Simulation summary

Compound  System  Functional  Remark  Result
Si(100)-(2×1), with one OH and one H on each dimer, and every OH on the same side of the row  band of the antisymmetric Mo-O stretch of O bonded to Mo (one mode per cell) at the reacting site before the step O-H* + O-MoO2Cl* → (O)2MoO2* + HCl (earlier: MoO2Cl2 binds at O-H and loses Cl as HCl), 1.2 nm² cell  DFT (PBEsol)  not checked against measurements; another conformer than in r2SCAN+rVV10; rough, from few k-points  IR band intensity per simulation cell (sum over both field directions parallel to the surface) 260 km/mol
amorphous SiO2 with 4.1 OH/nm²  band of the umbrella of CH3 bonded to C (mixed with the wag of CH2 bonded to C and N; 2 modes per cell) at the reacting site after the step O-H* + SiMe3(NEt2) → O-SiMe2(NEt2)* + CH4, 1.5 nm² cell  DFT (PBEsol)  not checked against measurements; one small patch, and a learned potential made the glass; the product may have lower forms  surface-normal component of the infrared intensity per cell 8.0 km/mol
β-Si3N4(0001) with 6.0 NH2/nm² and 6.0 NH/nm²  band of the symmetric C-H stretch of CH3 bonded to N (mixed with the C-H stretch of CH2 bonded to C and N; one mode per cell) at the reacting site before the step N-Hf(NH2)(NEtMe)2* + NH3 → N-Hf(NH2)2(NEtMe)* + HNEtMe (earlier: Hf(NEtMe)4 binds at N-H and loses NEtMe as HNEtMe, then NH3 replaces the grafted group's NEtMe with NH2, releasing HNEtMe), 1.5 nm² cell  DFT (PBEsol)  not checked against measurements; rough, from few k-points  IR band intensity per simulation cell (sum over both field directions parallel to the surface) 2.2 km/mol
amorphous HfO2 with 6.7 OH/nm²  band of the bend of OH bonded to two Hf (the 4th highest in wavenumber of 4 such; one mode per cell) at the reacting site before the step O-H* + HfCl4 → O-HfCl3* + HCl, 1.2 nm² cell  DFT (PBEsol)  not checked against measurements; one small patch, and a learned potential made the glass; less sure, as it couples to atoms that were held  surface-normal component of the infrared intensity per cell 22 km/mol
amorphous InGaZnO4 with 6.9 OH/nm²  band of the Ga-O stretch of OH bonded to Ga and Mo (one mode per cell) at the reacting site after the step O-H* + MoO2Cl2 → O-MoO2Cl* + HCl, 1.2 nm² cell  DFT (PBEsol)  not checked against measurements; one small patch, and a learned potential made the glass; the product may have lower forms  surface-normal component of the infrared intensity per cell 14 km/mol
bare Rh(111)  band of the C-C stretch of CH bonded to two C and Co (the lower in wavenumber of 2 such; one mode per cell) at the reacting site after the step CoCp(CO)2 → Co(C5H5)(CO)* + CO*, 1.0 nm² cell  rev-vdW-DF2  not checked against measurements; the product may have lower forms  surface-normal component of the infrared intensity per cell 0.5 km/mol
surface-hydroxylated α-Al2O3(0001) with bridge-bonded OH at an areal density of 15.3 nm⁻²  band of the antisymmetric C-H stretch of CH3 bonded to N (the higher in wavenumber of 2 such; 2 modes per cell) at the reacting site before the step O-H* + O-SiMe2(NMe2)* → (O)2SiMe2* + HNMe2 (earlier: SiMe2(NMe2)2 binds at O-H and loses NMe2 as HNMe2), 1.4 nm² cell  rev-vdW-DF2  not checked against measurements  surface-normal component of the infrared intensity per cell 6.5 km/mol
bare Ru(0001) surface  band of the symmetric C-H stretch of CH3 bonded to three Ru (one mode per cell) at the reacting site after the step SiMe3* → SiMe2* + Me* (earlier: SiMe3(NMe2) dissociates at its bond to NMe2), 1.0 nm² cell  r2SCAN+rVV10  not checked against measurements; the product may have lower forms  surface-normal component of the infrared intensity per cell 0.0 km/mol
(2×1)-O on W(110), 0.5 ML, threefold hollow adsorption  band of the antisymmetric deformation of CH3 bonded to Si (6 modes per cell) at the reacting site after the step SiMe3(NMe2) → SiMe3* + NMe2*, 1.1 nm² cell  r2SCAN+rVV10  not checked against measurements; the product may have lower forms  surface-normal component of the infrared intensity per cell 6.5 km/mol
bare Cu(110) surface  band of the symmetric Si-C stretch of CH3 bonded to Si (one mode per cell) at the reacting site after the step SiMe3(NMe2) → SiMe3* + NMe2*, 1.1 nm² cell  rev-vdW-DF2  not checked against measurements; the product may have lower forms  surface-normal component of the infrared intensity per cell 6.5 km/mol
clean Ge(001)-(2×1) surface  band of the umbrella of CH3 bonded to Si (one mode per cell) at the reacting site after the step SiH3CH3(g) → SiH2CH3* + H* (at the two atoms of one dimer (bare Ge and bare Ge)), 2.6 nm² cell  rev-vdW-DF2  not checked against measurements; the product may have lower forms  surface-normal component of the infrared intensity per cell 0.1 km/mol